Computed values

[r²SCAN+rVV10] clean Nb(110) surface after uptake of 19.6 N atoms/nm², in-plane supercell area: 0.92 nm2 (remark: from a provisional projection): average ICOHP between added N and its bonded Nb neighbors (6 in all, at least one more than 0.6 Å above it) = -3.45 eV, mean ICOBI per N–Nb bond for added N coordinated to 6 Nb and lying more than 0.6 Å below at least one of them = 0.47